Computed values

calcium titanate-type magnesium aluminium oxide; r2SCAN; density: 3.96 g/cm³; energy above competing phases: 97 meV/atom; cohesive energy: 6.05 eV/atom [lab value: MgAl2O4 (Fd-3m): cohesive energy 6.101 eV per atom; MgAl2O4 (cubic, Fd-3m): density 3.59 g/cm³ (theoretical density)]
rhombohedral ordered Ba<sub>0.2</sub>Sr<sub>0.8</sub>O (space group R-3m, no. 166); r2SCAN+U; density: 5.25 g/cm³; energy above competing phases: 14 meV/atom
Rh2AgZn3 (space group Cmmm); r2SCAN+rVV10; density: 10.29 g/cm³; energy above competing phases: -1 meV/atom; cohesive energy: 3.68 eV/atom; states at Fermi level: 0.14 per eV per atom
C15 ZrW<sub>2</sub>; r2SCAN; density: 13.76 g/cm³; energy above competing phases: -134 meV/atom; cohesive energy: 7.35 eV/atom; states at Fermi level: 0.39 per eV per atom [lab value: density 14.31 g/cm³ (Cu2Mg type)]
tetragonal Ga<sub>2</sub>SnTe (space group I-42d, no. 122); r2SCAN+rVV10; density: 5.43 g/cm³; energy above competing phases: 41 meV/atom; cohesive energy: 3.18 eV/atom
Ca2Cu3AlGe4 (space group P-4m2); r2SCAN; density: 5.53 g/cm³; energy above competing phases: 11 meV/atom; cohesive energy: 3.92 eV/atom; states at Fermi level: 0.22 per eV per atom
LiSmS2 (space group R-3m); r2SCAN; density: 4.28 g/cm³; energy above competing phases: -10 meV/atom
rhombohedral CoCu<sub>3</sub> (space group R-3m, no. 166); r2SCAN; density: 9.15 g/cm³; energy above competing phases: 69 meV/atom; cohesive energy: 4.03 eV/atom; states at Fermi level: 0.46 per eV per atom
orthorhombic Y<sub>3</sub>CuGe<sub>2</sub> (space group Pnma, no. 62); r2SCAN+rVV10; density: 5.83 g/cm³; energy above competing phases: 11 meV/atom; cohesive energy: 5.05 eV/atom; states at Fermi level: 0.55 per eV per atom
tetragonal Eu<sub>2</sub>VO<sub>4</sub> (space group I4/mmm, no. 139); r2SCAN; density: 7.75 g/cm³; energy above competing phases: -29 meV/atom; cohesive energy: 6.04 eV/atom; states at Fermi level: 1.00 per eV per atom
Th2AsTe2 (space group P-3m1); r2SCAN+rVV10; density: 7.71 g/cm³; energy above competing phases: 91 meV/atom; cohesive energy: 5.57 eV/atom; states at Fermi level: 0.39 per eV per atom
orthorhombic CsBF<sub>4</sub> (cesium fluoborate) (space group Pnma, no. 62); r2SCAN+rVV10; density: 3.60 g/cm³; energy above competing phases: -229 meV/atom; cohesive energy: 5.06 eV/atom [lab value: density 3.305 g/cm³ (barite type)]
NdPd4As2 (space group P42/mnm); r2SCAN; density: 9.76 g/cm³; energy above competing phases: -15 meV/atom; states at Fermi level: 0.51 per eV per atom
orthorhombic ordered Hf<sub>0.5</sub>Zr<sub>0.5</sub>Rh (space group Cmcm, no. 63); r2SCAN; density: 11.08 g/cm³; energy above competing phases: -7 meV/atom; cohesive energy: 6.66 eV/atom; states at Fermi level: 0.37 per eV per atom
trigonal Zr<sub>8</sub>Al<sub>32</sub>C<sub>32</sub>O (space group P3m1, no. 156), no spin; r2SCAN; density: 3.86 g/cm³; cohesive energy: 5.96 eV/atom; states at Fermi level: 0.243 per eV per atom
cubic Mn<sub>5</sub>Co<sub>3</sub> (space group Im-3m, no. 229); r2SCAN; density: 7.69 g/cm³; energy above competing phases: 71 meV/atom; cohesive energy: 3.93 eV/atom; states at Fermi level: 0.15 per eV per atom
β-stannous selenide; optB86b-vdW; density: 6.18 g/cm³; energy above competing phases: -82 meV/atom [lab value: SnSe (orthorhombic, Pnma): density 6.18 g/cm³]
tetragonal ScPtCu<sub>2</sub> (space group P4/mmm, no. 123); r2SCAN; density: 10.42 g/cm³; energy above competing phases: 148 meV/atom; cohesive energy: 4.89 eV/atom; states at Fermi level: 0.60 per eV per atom
Ag2Ga (space group P-62m); r2SCAN; density: 9.41 g/cm³; energy above competing phases: 0 meV/atom; cohesive energy: 2.87 eV/atom; states at Fermi level: 0.31 per eV per atom
SrCa3Ti4O12 (space group Pm); r2SCAN; density: 4.32 g/cm³; energy above competing phases: 11 meV/atom; cohesive energy: 6.48 eV/atom
gadolinium aluminum garnet (Gd<sub>3</sub>Al<sub>5</sub>O<sub>12</sub>); BEEF-vdW; density: 5.78 g/cm³; energy above competing phases: -34 meV/atom [lab value: density 5.97 g/cm³ (garnet, theoretical (X-ray) density)]
monoclinic CuSbS<sub>3</sub> (space group P2<sub>1</sub>/c, no. 14); r2SCAN+rVV10; density: 4.06 g/cm³; energy above competing phases: 152 meV/atom; cohesive energy: 3.37 eV/atom
monoclinic Zn<sub>16</sub>CrHf<sub>7</sub>O<sub>32</sub> (space group C2/m, no. 12); r2SCANh; density: 6.81 g/cm³; energy above competing phases: 83 meV/atom
tetragonal Li<sub>2</sub>FeI<sub>4</sub> (space group P-42m, no. 111); r2SCAN; density: 3.84 g/cm³; energy above competing phases: 41 meV/atom; cohesive energy: 2.76 eV/atom
monoclinic CdSnBr<sub>4</sub> (space group C2/m, no. 12); r2SCAN+rVV10; density: 4.86 g/cm³; energy above competing phases: 39 meV/atom; cohesive energy: 2.69 eV/atom
hexagonal PrPt<sub>4</sub>B (space group P6/mmm, no. 191); r2SCAN; density: 15.55 g/cm³; energy above competing phases: 3 meV/atom; states at Fermi level: 0.28 per eV per atom
tetragonal PdSe (palladium monoselenide) (space group P4<sub>2</sub>/m, no. 84); r2SCAN+rVV10; density: 7.78 g/cm³; energy above competing phases: -15 meV/atom; cohesive energy: 3.95 eV/atom [lab value: density 7.8 g/cm³]
CuNbO3F (space group P-1); r2SCAN; density: 5.35 g/cm³; energy above competing phases: 58 meV/atom; cohesive energy: 5.55 eV/atom
orthorhombic Y<sub>6</sub>Co<sub>2</sub>In (space group Immm, no. 71); PBEsol; density: 5.81 g/cm³; energy above competing phases: 5 meV/atom; states at Fermi level: 0.74 per eV per atom
orthorhombic Bi<sub>2</sub>SeS<sub>2</sub> (space group Pnma, no. 62); r2SCAN+rVV10; density: 6.99 g/cm³; energy above competing phases: 13 meV/atom; cohesive energy: 3.20 eV/atom
tetragonal Mg<sub>4</sub>Hg<sub>3</sub>SnSi<sub>8</sub>P<sub>16</sub> (space group I-4, no. 82); r2SCANh; density: 3.78 g/cm³; energy above competing phases: 50 meV/atom
C3AsN3F8 (space group C2/c); r2SCAN+rVV10; density: 2.71 g/cm³; energy above competing phases: 111 meV/atom; cohesive energy: 4.54 eV/atom